Relaxed structures from a DFT study of Fe on Si's site near the interface of pseudomorphic Si0.75Ge0.25 on Si(001)

They can include metastable forms and reference structures, such as a clean host or a free molecule. Learned potentials proposed many of the starting structures, and made any amorphous part.

A periodic cell (FeGe60Si419, net moment 4 μB), relaxed in HSE06:
480
Lattice="12.174 12.174 0 -12.174 12.174 0 0 0 32.9198" pbc="T T T"
Si -0.611 1.855 0.689
Ge -1.831 5.475 0.712
Si 1.829 6.684 0.706
Si -6.706 7.926 0.703
Si 5.469 7.926 0.704
Ge -3.054 9.135 0.711
Ge 9.12 9.134 0.711
Ge 0.63 10.307 0.687
Si -7.905 11.566 0.712
Si 4.271 11.564 0.712
Si -4.26 12.773 0.683
Si 7.914 12.773 0.683
Si -0.61 14.029 0.689
Si -9.137 15.205 0.708
Si 3.038 15.205 0.708
Si -5.495 16.462 0.686
Si 6.678 16.462 0.686
Ge -1.83 17.647 0.711
Si 1.83 18.857 0.706
Ge 0.63 22.481 0.687
Ge 0.013 0.026 2.084
Si -1.205 3.633 2.102
Si 2.405 4.849 2.057
Si -6.069 6.11 2.051
Si 6.106 6.11 2.051
Si -2.424 7.31 2.118
Si 1.231 8.478 2.106
Si -7.32 9.739 2.082
Si 4.856 9.738 2.084
Si -3.705 10.979 2.084
Si 8.469 10.979 2.084
Ge 0.013 12.199 2.084
Si -8.515 13.389 2.077
Si 3.661 13.388 2.075
Ge -4.863 14.617 2.08
Ge 7.309 14.618 2.079
Si -1.203 15.806 2.104
Si 2.406 17.023 2.057
Si -2.422 19.482 2.117
Si 1.232 20.651 2.105
Ge 4.248 5.496 3.435
Si -4.265 6.711 3.433
Ge 4.248 17.67 3.437
Si -4.262 18.884 3.433
Si -3.011 3.03 3.473
Si 0.602 4.275 3.457
Si -0.593 7.893 3.474
Si -9.135 9.135 3.463
Si 3.039 9.136 3.464
Si -5.508 10.354 3.455
Si 6.669 10.353 3.458
Ge -1.869 11.568 3.494
Ge 10.304 11.569 3.493
Si -10.309 12.784 3.464
Si 1.868 12.783 3.462
Si -6.705 13.969 3.459
Si 5.469 13.969 3.459
Si -3.008 15.202 3.475
Si 0.605 16.448 3.458
Si -0.591 20.065 3.472
Si 3.609 7.319 4.838
Si -4.885 8.518 4.783
Si 7.295 8.516 4.785
Si -1.201 9.708 4.826
Si -9.707 10.974 4.82
Si 2.467 10.974 4.821
Si -6.086 12.176 4.836
Si 6.088 12.176 4.837
Si 3.609 19.493 4.839
Si -1.2 21.88 4.821
Ge 1.208 2.434 4.867
Ge -3.645 4.878 4.85
Si 0.003 6.077 4.854
Si -2.453 13.418 4.894
Si 9.718 13.419 4.89
Ge 1.215 14.606 4.865
Ge -7.305 15.799 4.875
Ge 4.869 15.798 4.877
Ge -3.639 17.052 4.851
Si 0.008 18.251 4.854
Si -1.794 5.464 6.248
Si 1.82 6.681 6.221
Ge -6.696 7.884 6.205
Ge 5.48 7.882 6.201
Ge -3.046 9.082 6.195
Ge 0.62 10.368 6.222
Si -7.913 11.616 6.197
Si 4.261 11.617 6.199
Si -4.287 12.814 6.221
Si 7.886 12.817 6.22
Si -1.786 17.636 6.249
Si 1.823 18.856 6.226
Ge -3.037 21.252 6.197
Ge 0.619 22.538 6.217
Si -0.644 1.824 6.268
Si 3.029 3.049 6.283
Si -0.633 13.994 6.266
Si 3.031 15.221 6.288
Si -5.465 16.425 6.261
Si 6.707 16.424 6.266
Si -0.006 0.023 7.635
Si -1.223 3.648 7.633
Si 2.426 4.877 7.619
Si -2.464 7.248 7.608
Si 1.206 8.496 7.579
Ge -7.293 9.788 7.6
Ge 4.881 9.785 7.596
Ge -3.633 10.977 7.615
Ge 8.542 10.978 7.607
Si 0 12.201 7.646
Si -8.519 13.398 7.616
Si 3.656 13.396 7.622
Si -4.868 14.612 7.617
Si 7.301 14.611 7.623
Si -1.203 15.82 7.629
Si 2.43 17.051 7.625
Si -6.093 18.224 7.621
Si 6.077 18.224 7.626
Si -2.447 19.421 7.613
Si 1.21 20.672 7.583
Si 0.606 4.265 8.99
Si 4.261 5.442 8.982
Si -4.274 6.647 8.974
Ge -0.635 7.921 8.987
Ge 3.006 9.137 8.999
Si -5.463 10.358 9.004
Si 6.714 10.356 8.995
Si -1.797 11.574 9.03
Si 10.376 11.574 9.024
Si -10.346 12.798 8.977
Si 1.835 12.799 8.994
Si -6.698 14.031 8.975
Si 5.475 14.024 8.986
Si -3.033 15.195 8.979
Si 9.122 15.202 8.998
Si 0.617 16.438 9.002
Si 4.261 17.616 8.992
Si -4.264 18.82 8.965
Ge -0.618 20.088 9.004
Ge 3.006 21.321 9.005
Si 1.244 2.446 10.337
Si -3.664 17.008 10.324
Si -3.695 4.841 10.354
Si 0.003 6.08 10.357
Ge 3.658 7.26 10.409
Ge -4.859 8.504 10.378
Ge 7.32 8.503 10.365
Si -1.221 9.759 10.415
Si -9.799 10.995 10.376
Si 2.376 10.978 10.377
Ge -6.057 12.208 10.378
Ge 6.116 12.193 10.382
Si -2.442 13.388 10.37
Si 9.729 13.384 10.369
Si 1.255 14.624 10.36
Si -7.308 15.82 10.377
Si 4.864 15.815 10.385
Si 0.031 18.248 10.386
Ge 3.661 19.443 10.411
Si -1.221 21.936 10.413
Ge -0.585 1.799 11.744
Si 3.025 3.061 11.732
Ge -1.861 5.508 11.733
Ge -0.58 13.966 11.749
Si -5.457 16.428 11.71
Ge -1.852 17.682 11.733
Si 1.779 6.668 11.758
Si -6.674 7.878 11.8
Si 5.513 7.851 11.787
Si -3.039 9.164 11.783
Si 9.137 9.158 11.78
Si 0.611 10.331 11.777
Ge -7.954 11.596 11.769
Ge 4.221 11.558 11.772
Si -4.225 12.81 11.793
Si 7.951 12.799 11.791
Si 3.045 15.221 11.764
Si 6.683 16.43 11.756
Si 1.812 18.844 11.797
Si 0.608 22.518 11.772
Si 2.406 4.866 13.1
Si -2.481 7.339 13.142
Si 1.241 8.501 13.123
Si -8.578 13.444 13.145
Si -4.85 14.649 13.121
Si 7.312 14.625 13.128
Si -6.025 18.208 13.121
Si -2.461 19.515 13.144
Si 1.25 20.702 13.124
Ge -1.236 3.657 13.18
Ge -7.293 9.724 13.186
Ge 4.888 9.679 13.188
Si -3.645 10.979 13.155
Si 8.529 10.967 13.156
Si 0.012 12.124 13.165
Si 3.608 13.401 13.151
Ge -1.215 15.832 13.178
Si 2.45 17.033 13.152
Si 6.094 18.238 13.162
Si 0.009 24.31 13.165
Si 0.641 4.262 14.505
Fe 4.26 5.48 14.472
Si -4.275 6.716 14.531
Ge -0.622 7.942 14.514
Si -1.821 11.556 14.522
Si 10.352 11.556 14.52
Si 1.835 12.712 14.522
Si -10.349 12.755 14.521
Ge 5.47 13.997 14.53
Ge -6.723 14.094 14.517
Si 9.074 15.25 14.542
Si -3.082 15.253 14.542
Si 0.654 16.419 14.526
Si 4.264 17.652 14.53
Si -4.255 18.874 14.516
Ge -0.604 20.12 14.512
Si 3.04 9.019 14.556
Si 6.733 10.349 14.556
Si -5.45 10.394 14.553
Si 3.024 21.285 14.556
Ge 1.229 2.431 15.915
Si -3.67 4.898 15.911
Ge 0.016 6.065 15.93
Si -4.867 8.547 15.904
Si 7.314 8.511 15.902
Si -1.23 9.771 15.926
Si -9.745 10.948 15.902
Si 2.445 10.89 15.902
Si 6.085 12.145 15.925
Si -6.105 12.206 15.923
Ge -2.456 13.398 15.911
Ge 9.714 13.398 15.912
Ge 1.237 14.57 15.921
Si 4.871 15.854 15.924
Si -3.653 17.071 15.91
Ge 0.027 18.241 15.932
Si 3.66 19.471 15.908
Si -1.228 21.945 15.927
Si 3.655 7.234 16.013
Si -7.294 15.917 16.026
Si -0.617 1.834 17.315
Si 3.057 3.067 17.326
Si -1.854 5.467 17.297
Si -6.691 7.927 17.266
Si 5.5 7.913 17.293
Si -3.048 9.136 17.28
Si 9.127 9.126 17.279
Si 0.608 10.348 17.279
Si 4.254 11.539 17.272
Si -7.928 11.573 17.27
Si -4.298 12.783 17.306
Si 7.877 12.767 17.308
Si -0.616 14 17.318
Si 3.078 15.222 17.303
Si -5.44 16.465 17.322
Si 6.693 16.452 17.282
Si -1.843 17.64 17.299
Si 1.869 18.876 17.311
Si 0.607 22.535 17.279
Si 1.829 6.696 17.354
Si -6.089 6.102 18.642
Si -2.44 7.309 18.645
Si -7.307 9.747 18.635
Si 3.662 13.377 18.642
Si 7.295 14.616 18.645
Si -2.431 19.481 18.648
Si 1.224 20.708 18.644
Si -0.002 0.002 18.655
Si -1.231 3.656 18.665
Si 2.429 4.869 18.698
Si 6.102 6.105 18.678
Si 1.204 8.538 18.671
Si 4.872 9.736 18.655
Si 8.514 10.945 18.654
Si -3.664 10.954 18.651
Si 0.002 12.169 18.654
Si -8.517 13.39 18.657
Si -4.863 14.614 18.669
Si -1.221 15.827 18.665
Si 2.447 17.041 18.663
Si 0.593 4.262 20.033
Si 4.27 5.484 20.03
Si -4.265 6.703 20.008
Si -0.622 7.916 20.018
Si -9.128 9.142 20.006
Si 3.044 9.133 20.016
Si -5.487 10.348 20.009
Si 6.695 10.345 20.021
Si -1.831 11.562 20.008
Si 10.344 11.561 20.01
Si -10.351 12.788 20.014
Si 1.831 12.783 20.006
Si -6.695 14.006 20.018
Si 5.478 13.997 20.011
Si -3.038 15.216 20.03
Si 9.118 15.214 20.016
Si 0.612 16.439 20.013
Si 4.27 17.658 20.015
Si -4.247 18.881 20.029
Si -0.602 20.089 20.004
Si 1.212 2.434 21.38
Si -3.659 4.873 21.369
Si -0.008 6.094 21.381
Si 3.651 7.31 21.381
Si -4.875 8.525 21.372
Si 7.306 8.527 21.386
Si -1.227 9.742 21.376
Si -9.737 10.962 21.372
Si 2.438 10.962 21.373
Si -6.086 12.175 21.373
Si 6.09 12.176 21.375
Si -2.431 13.385 21.378
Si 9.734 13.388 21.372
Si 1.22 14.609 21.369
Si -7.302 15.829 21.383
Si 4.871 15.827 21.37
Si -3.648 17.046 21.381
Si 0.003 18.266 21.37
Si 3.652 19.486 21.368
Si -1.217 21.912 21.369
Si -0.615 1.824 22.735
Si 3.04 3.047 22.735
Si -1.834 5.48 22.734
Si 1.823 6.7 22.736
Si -6.699 7.916 22.732
Si 5.478 7.916 22.74
Si -3.051 9.133 22.736
Si 9.135 9.134 22.738
Si 0.606 10.35 22.729
Si -7.913 11.571 22.733
Si 4.262 11.569 22.733
Si -4.26 12.78 22.734
Si 7.914 12.781 22.736
Si -0.604 13.999 22.732
Si 3.044 15.221 22.729
Si -5.475 16.436 22.739
Si 6.695 16.435 22.732
Si -1.82 17.654 22.734
Si 1.828 18.875 22.73
Si 0.608 22.524 22.73
Si -1.221 3.653 24.092
Si 2.431 4.873 24.094
Si -6.09 6.088 24.09
Si 6.087 6.088 24.096
Si -2.44 7.306 24.093
Si 1.214 8.527 24.093
Si -7.305 9.743 24.091
Si 4.87 9.743 24.094
Si -3.655 10.958 24.098
Si 8.524 10.958 24.098
Si 0.001 12.175 24.093
Si 12.171 12.174 24.093
Si -8.523 13.395 24.093
Si 3.652 13.396 24.09
Si -4.867 14.607 24.094
Si 7.305 14.609 24.092
Si -1.214 15.826 24.092
Si 2.434 17.047 24.088
Si -2.433 19.479 24.094
Si 1.216 20.699 24.091
Si -9.132 9.135 25.449
Si 5.478 14.001 25.45
Si 4.259 17.653 25.449
Si -3.045 3.043 25.453
Si 0.605 4.264 25.452
Si 4.259 5.479 25.452
Si -4.264 6.695 25.452
Si -0.613 7.915 25.452
Si 3.042 9.135 25.451
Si -5.482 10.349 25.454
Si 6.696 10.348 25.454
Si -1.826 11.568 25.454
Si 10.348 11.568 25.458
Si -10.35 12.786 25.451
Si 1.827 12.786 25.451
Si -6.696 14 25.451
Si -3.041 15.216 25.452
Si 0.61 16.438 25.451
Si -4.259 18.869 25.453
Si -0.608 20.089 25.453
Si 1.216 2.439 26.812
Si -3.656 4.867 26.812
Si -0.004 6.089 26.812
Si 3.65 7.307 26.806
Si -4.87 8.521 26.81
Si 7.306 8.521 26.811
Si -1.218 9.741 26.812
Si -9.74 10.961 26.809
Si 2.435 10.961 26.81
Si -6.091 12.175 26.812
Si 6.085 12.175 26.811
Si -2.434 13.393 26.816
Si 9.739 13.394 26.817
Si 1.218 14.613 26.811
Si -7.305 15.826 26.809
Si 4.869 15.827 26.807
Si -3.654 17.04 26.811
Si -0.001 18.262 26.812
Si 3.65 19.481 26.805
Si -1.217 21.914 26.814
Si -0.608 1.831 28.175
Si 3.045 3.046 28.17
Si -1.831 5.475 28.17
Si 1.826 6.7 28.168
Si -6.697 7.91 28.164
Si 5.478 7.91 28.164
Si -3.045 9.133 28.171
Si 9.13 9.132 28.172
Si 0.611 10.351 28.168
Si -7.917 11.568 28.172
Si 4.259 11.568 28.172
Si -4.265 12.783 28.17
Si 7.909 12.783 28.171
Si -0.606 14.005 28.174
Si 3.046 15.22 28.17
Si -5.482 16.432 28.171
Si 6.691 16.432 28.171
Si -1.828 17.648 28.17
Si 1.827 18.873 28.168
Si 0.611 22.524 28.169
Si 0.005 0.003 29.528
Si -1.219 3.655 29.538
Si 2.436 4.874 29.527
Si 6.078 6.084 29.527
Si -2.442 7.302 29.525
Si 1.221 8.526 29.528
Si -7.303 9.736 29.521
Si 4.872 9.735 29.521
Si -3.654 10.96 29.532
Si 8.521 10.96 29.532
Si 0.005 12.176 29.528
Si -8.523 13.396 29.533
Si 3.652 13.396 29.533
Si -4.876 14.606 29.533
Si 7.298 14.606 29.533
Si -1.218 15.828 29.538
Si 2.437 17.048 29.526
Si 6.077 18.258 29.526
Si -2.441 19.474 29.525
Si 1.221 20.699 29.528
Si 0.616 4.266 30.89
Si 4.255 5.48 30.897
Si -4.273 6.697 30.881
Si -0.611 7.908 30.875
Si -9.12 9.126 30.887
Si 3.054 9.125 30.887
Si -5.484 10.35 30.886
Si 6.691 10.349 30.886
Si -1.823 11.574 30.884
Si 10.351 11.574 30.884
Si -10.347 12.785 30.892
Si 1.829 12.784 30.892
Si -6.701 14.002 30.901
Si 5.474 14.001 30.901
Si -3.05 15.213 30.891
Si 9.123 15.214 30.891
Si 0.617 16.439 30.89
Si 4.255 17.654 30.897
Si -4.272 18.87 30.881
Si -0.61 20.082 30.875
Si -3.681 4.867 32.235
Si 0.019 6.099 32.242
Si -4.901 8.515 32.239
Si 7.274 8.514 32.239
Si -1.221 9.735 32.217
Si -9.7 10.961 32.236
Si 2.475 10.96 32.237
Si -3.68 17.04 32.234
Si 0.02 18.271 32.242
Si -1.221 21.909 32.216
Si 1.22 2.439 32.252
Si 3.649 7.304 32.264
Si -6.089 12.171 32.256
Si 6.086 12.17 32.255
Si -2.431 13.392 32.257
Si 9.742 13.393 32.256
Si 1.22 14.612 32.252
Si -7.318 15.828 32.261
Si 4.856 15.828 32.261
Si 3.649 19.478 32.264

A periodic cell (FeGe60Si419, charge -1, net moment 5 μB), relaxed in HSE06:
480
Lattice="12.174 12.174 0 -12.174 12.174 0 0 0 32.9198" pbc="T T T"
Si -0.61 1.856 0.69
Ge -1.83 5.476 0.712
Si 1.83 6.684 0.707
Si -6.706 7.927 0.703
Si 5.469 7.926 0.705
Ge -3.054 9.136 0.712
Ge 9.12 9.135 0.712
Ge 0.63 10.307 0.689
Si -7.905 11.566 0.713
Si 4.271 11.565 0.713
Si -4.26 12.774 0.684
Si 7.914 12.773 0.684
Si -0.61 14.029 0.69
Si -9.137 15.206 0.709
Si 3.038 15.205 0.708
Si -5.495 16.462 0.687
Si 6.679 16.462 0.686
Ge -1.831 17.647 0.712
Si 1.83 18.857 0.706
Ge 0.63 22.482 0.688
Ge 0.013 0.026 2.086
Si -1.204 3.634 2.103
Si 2.406 4.85 2.059
Si -6.068 6.11 2.051
Si 6.106 6.11 2.053
Si -2.423 7.31 2.119
Si 1.231 8.478 2.108
Si -7.319 9.739 2.084
Si 4.856 9.739 2.086
Si -3.704 10.98 2.086
Si 8.469 10.98 2.086
Ge 0.013 12.199 2.086
Si -8.515 13.389 2.079
Si 3.661 13.389 2.076
Ge -4.864 14.618 2.081
Ge 7.31 14.618 2.08
Si -1.205 15.806 2.104
Si 2.406 17.023 2.058
Si -2.423 19.482 2.118
Si 1.231 20.651 2.106
Ge 4.248 5.497 3.438
Si -4.264 6.712 3.435
Ge 4.248 17.671 3.437
Si -4.263 18.885 3.436
Si -3.01 3.031 3.474
Si 0.603 4.276 3.46
Si -0.592 7.893 3.477
Si -9.134 9.136 3.465
Si 3.04 9.136 3.466
Si -5.507 10.354 3.457
Si 6.669 10.353 3.461
Ge -1.869 11.569 3.497
Ge 10.305 11.569 3.496
Si -10.309 12.785 3.467
Si 1.867 12.783 3.464
Si -6.705 13.97 3.461
Si 5.469 13.97 3.46
Si -3.009 15.203 3.477
Si 0.604 16.449 3.459
Si -0.592 20.065 3.473
Si 3.61 7.32 4.842
Si -4.883 8.518 4.784
Si 7.294 8.516 4.788
Si -1.2 9.709 4.828
Si -9.706 10.974 4.823
Si 2.468 10.975 4.823
Si -6.086 12.176 4.838
Si 6.088 12.177 4.838
Si 3.61 19.494 4.84
Si -1.201 21.879 4.824
Ge 1.21 2.435 4.871
Ge -3.642 4.88 4.853
Si 0.005 6.077 4.857
Si -2.454 13.419 4.896
Si 9.72 13.422 4.892
Ge 1.213 14.607 4.867
Ge -7.305 15.799 4.879
Ge 4.869 15.799 4.878
Ge -3.641 17.053 4.855
Si 0.006 18.251 4.855
Si 1.822 6.681 6.227
Ge -6.695 7.884 6.206
Ge 5.48 7.883 6.207
Ge -3.044 9.081 6.198
Ge 0.621 10.368 6.224
Si -7.912 11.618 6.2
Si 4.261 11.617 6.201
Si -4.288 12.816 6.224
Si 7.887 12.82 6.219
Si 1.822 18.855 6.226
Ge -3.039 21.252 6.202
Ge 0.618 22.538 6.218
Si -0.642 1.826 6.272
Si 3.03 3.05 6.289
Si -1.791 5.464 6.253
Si -0.636 13.997 6.269
Si 3.03 15.222 6.288
Si -5.466 16.427 6.267
Si 6.708 16.426 6.266
Si -1.788 17.638 6.253
Si -0.004 0.022 7.638
Si -1.216 3.651 7.641
Si 2.429 4.878 7.628
Si -2.46 7.249 7.613
Si 1.209 8.498 7.585
Ge -7.292 9.788 7.601
Ge 4.879 9.788 7.601
Ge -3.634 10.977 7.616
Ge 8.543 10.982 7.607
Si 0 12.202 7.647
Si -8.516 13.398 7.621
Si 3.656 13.398 7.623
Si -4.87 14.613 7.622
Si 7.303 14.614 7.623
Si -1.208 15.821 7.634
Si 2.429 17.051 7.626
Si -6.095 18.225 7.63
Si 6.079 18.225 7.627
Si -2.452 19.42 7.62
Si 1.208 20.671 7.583
Si 0.612 4.266 9.003
Si 4.261 5.443 8.995
Si -4.271 6.646 8.976
Ge -0.63 7.918 8.994
Ge 3.007 9.137 9.008
Si -5.463 10.358 9.007
Si 6.716 10.364 8.994
Si -1.797 11.575 9.03
Si 10.377 11.576 9.026
Si -10.345 12.796 8.979
Si 1.834 12.803 8.995
Si -6.698 14.034 8.984
Si 5.476 14.028 8.984
Si -3.038 15.2 8.987
Si 9.125 15.203 9
Si 0.615 16.44 9.004
Si 4.261 17.617 8.991
Si -4.269 18.822 8.977
Ge -0.62 20.09 9.006
Ge 3.005 21.318 9.004
Si 1.253 2.44 10.345
Si -3.68 17.006 10.34
Si -3.689 4.842 10.357
Si 0.018 6.085 10.374
Ge 3.66 7.264 10.422
Ge -4.857 8.503 10.38
Ge 7.314 8.514 10.367
Si -1.219 9.761 10.415
Si -9.797 10.99 10.376
Si 2.375 10.984 10.379
Ge -6.056 12.206 10.382
Ge 6.114 12.199 10.382
Si -2.444 13.387 10.37
Si 9.732 13.386 10.372
Si 1.253 14.627 10.361
Si -7.308 15.819 10.39
Si 4.864 15.818 10.384
Si 0.026 18.249 10.389
Ge 3.661 19.441 10.412
Si -1.221 21.937 10.416
Ge -0.582 1.799 11.748
Si 3.027 3.053 11.747
Ge -1.853 5.505 11.738
Si -5.471 16.437 11.741
Ge -1.859 17.686 11.737
Si 1.793 6.661 11.787
Si -6.673 7.872 11.8
Si 5.517 7.864 11.795
Si -3.035 9.161 11.784
Si 9.136 9.16 11.781
Si 0.61 10.335 11.778
Ge -7.955 11.587 11.77
Ge 4.22 11.568 11.773
Si -4.223 12.809 11.796
Si 7.951 12.8 11.791
Ge -0.585 13.971 11.75
Si 3.043 15.228 11.763
Si 6.685 16.428 11.755
Si 1.81 18.847 11.797
Si 0.609 22.519 11.772
Si 2.429 4.855 13.117
Si -2.474 7.336 13.145
Si 1.249 8.516 13.13
Si 3.603 13.412 13.15
Si -4.861 14.636 13.129
Si 7.312 14.624 13.129
Si -6.052 18.231 13.133
Si 1.25 20.703 13.126
Ge -1.229 3.654 13.188
Ge -7.289 9.715 13.187
Ge 4.875 9.694 13.192
Si -3.643 10.972 13.156
Si 8.527 10.969 13.158
Si 0.009 12.131 13.166
Si -8.562 13.429 13.152
Ge -1.223 15.836 13.18
Si 2.447 17.039 13.153
Si 6.096 18.233 13.162
Si -2.469 19.518 13.15
Si 0.012 24.309 13.167
Si 0.653 4.257 14.506
Fe 4.26 5.484 14.524
Si -4.266 6.697 14.531
Ge -0.615 7.942 14.515
Si -1.821 11.556 14.523
Si 10.353 11.556 14.52
Si -10.344 12.752 14.521
Si 1.82 12.755 14.524
Ge -6.699 14.011 14.544
Ge 5.468 14 14.53
Si 9.078 15.241 14.541
Si -3.09 15.252 14.542
Si 0.644 16.438 14.526
Si 4.263 17.651 14.53
Si -4.267 18.877 14.516
Ge -0.609 20.129 14.511
Si 3.017 9.101 14.577
Si -5.435 10.352 14.558
Si 6.729 10.352 14.555
Si 3.025 21.282 14.557
Ge 1.24 2.427 15.92
Si -3.661 4.885 15.912
Ge 0.034 6.067 15.931
Si 3.651 7.31 15.944
Si -4.857 8.516 15.906
Si 7.305 8.514 15.905
Si -1.227 9.77 15.927
Si -9.741 10.945 15.904
Si 2.426 10.95 15.899
Si -6.087 12.146 15.922
Si 6.082 12.147 15.926
Ge -2.46 13.398 15.912
Ge 9.717 13.394 15.915
Ge 1.225 14.599 15.922
Si 4.871 15.855 15.925
Si -3.674 17.068 15.911
Ge 0.016 18.252 15.933
Si 3.659 19.469 15.909
Si -1.23 21.948 15.928
Si -7.297 15.848 15.955
Si -0.611 1.831 17.312
Si -1.842 5.466 17.292
Si 1.863 6.719 17.325
Si -6.689 7.918 17.267
Si 5.474 7.932 17.279
Si -3.043 9.129 17.282
Si 9.122 9.128 17.276
Si 0.607 10.358 17.28
Si -7.921 11.557 17.275
Si 4.248 11.552 17.275
Si -4.298 12.77 17.309
Si 7.877 12.767 17.307
Si -0.621 14.004 17.319
Si -9.086 15.216 17.315
Si 3.075 15.229 17.304
Si -5.475 16.435 17.294
Si 6.697 16.449 17.281
Si -1.857 17.64 17.294
Si 1.864 18.877 17.31
Si 0.607 22.535 17.278
Si -6.087 6.097 18.643
Si 6.086 6.099 18.638
Si -2.433 7.303 18.645
Si -7.307 9.736 18.639
Si 3.662 13.385 18.644
Si 7.297 14.615 18.645
Si -2.439 19.48 18.644
Si 1.221 20.708 18.644
Si 0 0 18.656
Si -1.224 3.654 18.661
Si 2.446 4.869 18.658
Si 1.208 8.534 18.659
Si 4.876 9.744 18.653
Si -3.66 10.948 18.653
Si 8.512 10.945 18.654
Si -0.002 12.172 18.655
Si -8.521 13.378 18.658
Si -4.865 14.615 18.659
Si -1.229 15.83 18.664
Si 2.445 17.044 18.664
Si 0.612 4.266 20.01
Si 4.269 5.483 20.012
Si -4.261 6.701 20.006
Si -0.615 7.918 20.014
Si -9.13 9.135 20.009
Si 3.043 9.137 20.009
Si -5.485 10.343 20.01
Si 6.691 10.352 20.022
Si -1.831 11.56 20.012
Si 10.343 11.56 20.008
Si -10.347 12.777 20.017
Si 1.829 12.786 20.006
Si -6.694 13.999 20.012
Si 5.479 14.001 20.013
Si -3.045 15.21 20.026
Si 9.123 15.215 20.013
Si 0.607 16.439 20.011
Si 4.269 17.657 20.017
Si -4.267 18.875 20.006
Si -0.608 20.087 20
Si 1.216 2.436 21.368
Si -3.656 4.872 21.367
Si 0 6.09 21.369
Si 3.652 7.308 21.368
Si -4.874 8.521 21.373
Si 7.301 8.522 21.373
Si -1.225 9.739 21.376
Si -9.74 10.955 21.377
Si 2.438 10.961 21.37
Si -6.086 12.173 21.37
Si 6.092 12.18 21.377
Si -2.432 13.385 21.378
Si 9.736 13.388 21.37
Si 1.217 14.61 21.368
Si -7.303 15.828 21.37
Si 4.872 15.827 21.373
Si -3.656 17.047 21.369
Si 0 18.266 21.369
Si 3.651 19.483 21.371
Si -1.219 21.91 21.367
Si -0.61 1.826 22.727
Si 3.042 3.047 22.727
Si -1.827 5.479 22.727
Si 1.826 6.699 22.729
Si -6.698 7.914 22.733
Si 5.476 7.914 22.732
Si -3.049 9.132 22.736
Si 9.129 9.13 22.731
Si 0.608 10.35 22.728
Si -7.912 11.567 22.731
Si 4.261 11.57 22.732
Si -4.261 12.778 22.734
Si 7.916 12.784 22.737
Si -0.606 13.998 22.732
Si 3.042 15.221 22.729
Si -5.478 16.435 22.731
Si 6.697 16.435 22.732
Si -1.828 17.654 22.727
Si 1.825 18.873 22.73
Si 0.605 22.519 22.731
Si -0.002 0.001 24.089
Si -1.219 3.653 24.088
Si 2.433 4.872 24.087
Si -6.089 6.087 24.091
Si 6.085 6.087 24.09
Si -2.437 7.303 24.09
Si 1.216 8.525 24.089
Si -7.305 9.741 24.091
Si 4.87 9.742 24.089
Si -3.655 10.956 24.097
Si 8.523 10.956 24.093
Si 0.001 12.174 24.093
Si -8.524 13.395 24.088
Si 3.651 13.395 24.09
Si -4.869 14.607 24.089
Si 7.307 14.61 24.093
Si -1.218 15.827 24.088
Si 2.433 17.046 24.089
Si -2.435 19.477 24.09
Si 1.214 20.696 24.092
Si 0.607 4.264 25.448
Si 4.259 5.478 25.447
Si -0.61 7.914 25.449
Si -9.132 9.133 25.448
Si 3.043 9.134 25.447
Si -10.35 12.786 25.448
Si -6.697 14 25.448
Si 5.478 14.001 25.449
Si -3.044 15.216 25.449
Si 0.607 16.437 25.449
Si 4.259 17.652 25.449
Si -4.261 18.868 25.449
Si -3.042 3.044 25.452
Si -4.261 6.694 25.451
Si -5.481 10.347 25.454
Si 6.695 10.347 25.45
Si -1.826 11.567 25.453
Si 10.348 11.567 25.453
Si 1.826 12.786 25.451
Si -0.611 20.086 25.452
Si 1.216 2.438 26.809
Si -3.655 4.867 26.811
Si -0.002 6.088 26.81
Si 3.651 7.306 26.804
Si -4.869 8.52 26.809
Si 7.306 8.52 26.808
Si -1.217 9.74 26.811
Si -9.74 10.961 26.807
Si 2.436 10.96 26.808
Si -6.091 12.175 26.81
Si 6.085 12.174 26.809
Si -2.435 13.393 26.814
Si 9.739 13.393 26.814
Si 1.217 14.612 26.81
Si -7.306 15.826 26.806
Si 4.869 15.826 26.808
Si -3.655 17.04 26.809
Si -0.003 18.261 26.812
Si 3.65 19.48 26.805
Si -1.218 21.914 26.811
Si -0.607 1.831 28.172
Si 3.044 3.046 28.168
Si -1.829 5.475 28.169
Si 1.827 6.699 28.166
Si -6.697 7.91 28.163
Si 5.478 7.91 28.162
Si -3.044 9.133 28.171
Si 9.129 9.132 28.17
Si 0.611 10.35 28.167
Si -7.917 11.568 28.171
Si 4.259 11.567 28.171
Si -4.266 12.783 28.169
Si 7.909 12.783 28.169
Si -0.608 14.004 28.173
Si 3.045 15.22 28.169
Si -5.483 16.431 28.169
Si 6.692 16.432 28.17
Si -1.83 17.648 28.169
Si 1.826 18.873 28.167
Si 0.61 22.524 28.168
Si 0.005 0.002 29.527
Si -1.218 3.654 29.537
Si 2.436 4.874 29.526
Si 6.078 6.084 29.526
Si -2.441 7.301 29.525
Si 1.222 8.525 29.527
Si -7.303 9.736 29.52
Si 4.872 9.735 29.52
Si -3.654 10.96 29.531
Si 8.52 10.96 29.531
Si 0.005 12.176 29.527
Si -8.523 13.396 29.532
Si 3.652 13.395 29.532
Si -4.877 14.606 29.532
Si 7.298 14.606 29.532
Si -1.219 15.827 29.538
Si 2.436 17.048 29.526
Si 6.078 18.258 29.526
Si -2.441 19.474 29.524
Si 1.221 20.699 29.527
Si 0.616 4.266 30.89
Si 4.255 5.48 30.897
Si -4.273 6.697 30.881
Si -0.61 7.908 30.875
Si -9.12 9.126 30.887
Si 3.054 9.125 30.887
Si -5.484 10.35 30.886
Si 6.691 10.349 30.886
Si -1.823 11.574 30.884
Si 10.351 11.574 30.883
Si -10.347 12.784 30.892
Si 1.828 12.783 30.892
Si -6.701 14.002 30.901
Si 5.474 14.001 30.9
Si -3.051 15.213 30.891
Si 9.124 15.214 30.891
Si 0.616 16.439 30.89
Si 4.255 17.654 30.897
Si -4.273 18.87 30.881
Si -0.611 20.082 30.875
Si -3.68 4.867 32.235
Si 0.02 6.099 32.243
Si -4.901 8.515 32.239
Si 7.273 8.515 32.239
Si -1.221 9.735 32.217
Si -9.7 10.961 32.237
Si 2.475 10.96 32.237
Si -3.681 17.04 32.235
Si 0.019 18.272 32.243
Si -1.221 21.909 32.217
Si 1.22 2.438 32.252
Si 3.649 7.304 32.265
Si -6.089 12.171 32.256
Si 6.086 12.17 32.255
Si -2.432 13.392 32.257
Si 9.743 13.393 32.257
Si 1.22 14.612 32.252
Si -7.319 15.828 32.262
Si 4.856 15.828 32.261
Si 3.649 19.478 32.264
